DFT results

orthorhombic UMnC$_{2}$ in Pnma was studied in DFT-r2SCAN, where its maximum local magnetic moment equals 2.27 μB, its spontaneous magnetization equals 0.00 T, its absolute spin polarisation at the Fermi level equals 0.0 % and its ferromagnetic stabilization energy relative to the lowest competing magnetic order equals -13 meV per magnetic atom.
rhombohedral TaTe$_{2}$ in R3m was studied in r2SCAN+rVV10, where its maximum local magnetic moment equals 0.39 μB, its spontaneous magnetization equals 0.05 T, its absolute spin polarisation at the Fermi level equals 14 % and its ferromagnetic stabilization energy relative to the lowest competing magnetic order equals 8 meV per magnetic atom.
monoclinic Ho$_{5}$Ni$_{3}$Be in C2/m was studied in DFT-r2SCAN (remark: 4f moments left out), where its maximum local magnetic moment equals 0.08 μB, its spontaneous magnetization equals 0.03 T, its absolute spin polarisation at the Fermi level equals 1 % and its ferromagnetic stabilization energy relative to the lowest competing magnetic order equals 10 meV per magnetic atom.
Within r2SCAN+U, cubic CsTlNiF$_{6}$ in F$\bar{4}$3m is found to have a maximum local magnetic moment of 1.75 μB, a spontaneous magnetization of 0.00 T and a ferromagnetic stabilization energy relative to the lowest competing magnetic order of -13 meV per magnetic atom.
Within DFT-r2SCAN, triclinic Cs$_{5}$MnO$_{4}$ in P$\bar{1}$ is found to have a maximum local magnetic moment of 2.98 μB, a spontaneous magnetization of 0.00 T and a ferromagnetic stabilization energy relative to the lowest competing magnetic order of -41 meV per magnetic atom.
MnReCl6 in R3 was studied in r2SCAN+U, where its maximum local magnetic moment equals 4.44 μB, its spontaneous magnetization equals 0.12 T and its ferromagnetic stabilization energy relative to the lowest competing magnetic order equals -66 meV per magnetic atom.
Within DFT-r2SCAN, monoclinic Na$_{2}$CoFe$_{2}$O$_{5}$ in P2$_{1}$ is found to have a maximum local magnetic moment of 3.52 μB, a spontaneous magnetization of 0.00 T and a ferromagnetic stabilization energy relative to the lowest competing magnetic order of -275 meV per magnetic atom.
orthorhombic TiVP$_{2}$ in Pnnm was studied in DFT-r2SCAN, where its maximum local magnetic moment equals 1.45 μB, its spontaneous magnetization equals 0.00 T, its absolute spin polarisation at the Fermi level equals 0.0 % and its ferromagnetic stabilization energy relative to the lowest competing magnetic order equals -79 meV per magnetic atom.
tetragonal MnFeCl$_{2}$F$_{4}$ in P$\bar{4}$2$_{1}$m was studied in r2SCAN+U, where its maximum local magnetic moment equals 3.99 μB, its spontaneous magnetization equals 0.00 T and its ferromagnetic stabilization energy relative to the lowest competing magnetic order equals -57.9 meV per magnetic atom.
triclinic LiFeF$_{3}$ in P$\bar{1}$ was studied in DFT-PBE, where its maximum local magnetic moment equals 3.42 μB, its spontaneous magnetization equals 0.00 T and its ferromagnetic stabilization energy relative to the lowest competing magnetic order equals 0.0 meV per magnetic atom.
Within r2SCAN+rVV10, FeCrO3 in Pnma is found to have a maximum local magnetic moment of 3.52 μB, a spontaneous magnetization of 0.00 T and a ferromagnetic stabilization energy relative to the lowest competing magnetic order of -235 meV per magnetic atom.
Within DFT-r2SCAN, tetragonal Ni$_{6}$SnS$_{2}$ in I4mm (remark: the magnetic order is undecided) is found to have a maximum local magnetic moment of 0.16 μB, a spontaneous magnetization of 0.02 T, an absolute spin polarisation at the Fermi level of 22 % and a ferromagnetic stabilization energy relative to the lowest competing magnetic order of 0.0 meV per magnetic atom.
orthorhombic CaReO$_{3}$ in Pnma was studied in DFT-r2SCAN, where its maximum local magnetic moment equals 1.23 μB, its spontaneous magnetization equals 0.00 T and its ferromagnetic stabilization energy relative to the lowest competing magnetic order equals -361.3 meV per magnetic atom.
tetragonal USbS in P4/nmm was studied in DFT-PBE, where its maximum local magnetic moment equals 2.27 μB, its spontaneous magnetization equals 0.45 T, its absolute spin polarisation at the Fermi level equals 82 % and its ferromagnetic stabilization energy relative to the lowest competing magnetic order equals 17 meV per magnetic atom.
Mn7O12 in P-1 was studied in r2SCAN+U, where its maximum local magnetic moment equals 4.10 μB, its spontaneous magnetization equals 1.41 T and its ferromagnetic stabilization energy relative to the lowest competing magnetic order equals 3 meV per magnetic atom.
hexagonal RbBaGdH$_{6}$ in P$\bar{6}$2c was studied in DFT-r2SCAN, where its maximum local magnetic moment equals 6.90 μB, its spontaneous magnetization equals 0.00 T and its ferromagnetic stabilization energy relative to the lowest competing magnetic order equals -5 meV per magnetic atom.
orthorhombic perovskite CsEuBr$_{3}$ in Pnma was studied in DFT-PBE, where its maximum local magnetic moment equals 6.87 μB, its spontaneous magnetization equals 0.39 T and its ferromagnetic stabilization energy relative to the lowest competing magnetic order equals 1 meV per magnetic atom.
Within DFT-PBE, RbMnO2 in Pnma is found to have a maximum local magnetic moment of 2.87 μB, a spontaneous magnetization of 0.00 T and a ferromagnetic stabilization energy relative to the lowest competing magnetic order of -34 meV per magnetic atom.
Within r2SCAN+U, LiNi2F5 in I41/amd is found to have a maximum local magnetic moment of 1.74 μB, a spontaneous magnetization of 0.00 T and a ferromagnetic stabilization energy relative to the lowest competing magnetic order of -4 meV per magnetic atom.
trigonal NiCo$_{2}$O$_{3}$ in P$\bar{3}$m1 was studied in r2SCAN+rVV10, where its maximum local magnetic moment equals 2.50 μB, its spontaneous magnetization equals 0.00 T and its ferromagnetic stabilization energy relative to the lowest competing magnetic order equals -129 meV per magnetic atom.
Within DFT-r2SCAN, cubic CdCo$_{3}$S$_{4}$ in P$\bar{4}$3m is found to have a maximum local magnetic moment of 2.32 μB, a spontaneous magnetization of 0.00 T and a ferromagnetic stabilization energy relative to the lowest competing magnetic order of -133 meV per magnetic atom.
Within r2SCAN+U, monoclinic Ba$_{2}$Co$_{2}$O$_{5}$ in P2$_{1}$/c is found to have a maximum local magnetic moment of 2.64 μB, a spontaneous magnetization of 0.00 T and a ferromagnetic stabilization energy relative to the lowest competing magnetic order of -202 meV per magnetic atom.
monoclinic NaFeF$_{4}$ in C2 was studied in r2SCAN+rVV10, where its maximum local magnetic moment equals 4.00 μB, its spontaneous magnetization equals 0.27 T and its ferromagnetic stabilization energy relative to the lowest competing magnetic order equals -75 meV per magnetic atom.
Within DFT-r2SCAN, rhombohedral NaBa$_{2}$Fe$_{3}$O$_{7}$ in R3 is found to have a maximum local magnetic moment of 3.54 μB, a spontaneous magnetization of 0.00 T and a ferromagnetic stabilization energy relative to the lowest competing magnetic order of -162 meV per magnetic atom.